DFT results

According to HSE06, a film, in (10-10) orientation, of Ga$_{3}$Co$_{2}$RhZr$_{3}$ (approximately 12 Å thick, indexed in the ordered unit cell, with Ni on the outermost Co sites) has a workfunction of 4.0 eV.